Cs$_2$PaUS$_6$ (space group Fm$\bar{3}$m, no. 225) by r2SCAN+rVV10 -> mean Bader charge (Cs) 0.82 e, mean Bader charge (Pa) 2.34 e, mean Bader charge (U) 2.19 e, mean Bader charge (S) -1.03 e
Ag$_4$PuF$_{10}$ (space group I4/m, no. 87) by r²SCAN -> magnetic moment 0.13 μB/atom
CuPt-ordered InGaAs$_2$ (space group R3m, no. 160) by HSE06 -> computed least direct gap 0.50 eV, computed band gap with spin-orbit coupling 0.37 eV, computed least direct gap with spin-orbit coupling 0.37 eV [expt.: Ga0.5In0.5As (alloy): band gap 0.8 eV (polycrystal, 100 K, direct, n = 5e16 to 2.5e18 cm-3, photoconductivity); Ga0.5In0.5As (alloy, F-43m): band gap 0.72 eV (polycrystal, 300 K, direct, n = 5e16 to 2.5e18 cm-3, photoconductivity)]
Ti$_2$V$_2$Ni (space group I4/mmm, no. 139) by r²SCAN -> magnetic moment 0.00 μB/atom
YInBi (space group I4/mmm, no. 139) by r2SCAN+rVV10 -> interband ε2 (0.5 eV) 43, interband ε2 (0.75 eV) 33, interband ε2 (1 eV) 30, interband ε2 (1.25 eV) 30, interband ε2 (1.5 eV) 33, interband ε2 (2 eV) 20
In$_2$CrZr$_2$Se$_6$ (space group C2/m, no. 12) by r2SCAN+rVV10 -> formation energy -1.05 eV/atom
VWCoIr (space group Pmmm) by r²SCAN -> magnetic moment 0.00 μB/atom
C13H22SSi2 (space group P-1) by r2SCAN+rVV10 -> mean Bader basin volume (Si) 4.4 Å³, mean Bader basin volume (C) 14.4 Å³, mean Bader basin volume (H) 7.1 Å³, mean Bader basin volume (S) 26.4 Å³